Computed values

| compound | symmetry | case | functional | result |
|---|---|---|---|---|
| Mg5Cd2O7 | C2/m | -2% biaxial strain in the (001) plane | DFT (PBEsol) | lattice constant a 9.633 Å; lattice constant b 4.307 Å; lattice constant c 7.004 Å; density 5.293 g/cm³; mean distance to the nearest neighbour 2.074 Å; shortest distance from Mg to its first shell of neighbours 2.020 Å |
| NaAuBr2 | R-3m | at 2 GPa | DFT (r2SCAN) | lattice constant a 4.189 Å; lattice constant c 18.82 Å; density 6.615 g/cm³; mean distance to the nearest neighbour 2.872 Å; shortest distance from Na to its first shell of neighbours 2.905 Å; longest distance from Na to its first shell of neighbours 2.905 Å |
| hexagonal CaNi4Si | P6/mmm | - | DFT (PBE) | lattice constant a 5.095 Å; lattice constant c 7.426 Å |
| rhombohedral Bi2RuFeO6 | R3 | -0.5% biaxial strain in the (0001) plane | DFT (PBEsol) | lattice constant a 5.590 Å; lattice constant c 13.41 Å; density 9.207 g/cm³; mean distance to the nearest neighbour 2.065 Å; shortest distance from Bi to its first shell of neighbours 2.337 Å; longest distance from Bi to its first shell of neighbours 2.416 Å |
| trigonal ZrTaNb4N6 | P3m1 | -1.5% biaxial strain in the (0001) plane | DFT (PBEsol) | lattice constant a 2.936 Å; lattice constant c 16.68 Å; density 9.704 g/cm³; mean distance to the nearest neighbour 2.178 Å; shortest distance from Nb to its first shell of neighbours 2.151 Å; longest distance from Nb to its first shell of neighbours 2.203 Å |
| trigonal Cu2CdSnO4 | P-3m1 | - | DFT (PBEsol) | lattice constant a 3.407 Å; lattice constant c 11.45 Å; density 6.092 g/cm³; mean distance to the nearest neighbour 1.894 Å; shortest distance from Cu to its first shell of neighbours 1.747 Å; longest distance from Cu to its first shell of neighbours 1.845 Å |
| Pt3PdGe2Si2 | Pm | - | DFT (r2SCAN) | lattice constant a 5.695 Å; lattice constant b 3.629 Å; lattice constant c 6.090 Å; density 11.78 g/cm³; mean distance to the nearest neighbour 2.435 Å; β of the conventional cell 90.28 ° |
| Ba2Sr2MoRuO8 | Amm2 | +2% biaxial strain in the (001) plane | DFT (PBE) | lattice constant a 5.706 Å; lattice constant b 5.710 Å; lattice constant c 13.11 Å; density 6.025 g/cm³; mean distance to the nearest neighbour 2.175 Å; shortest distance from Mo to its first shell of neighbours 1.961 Å |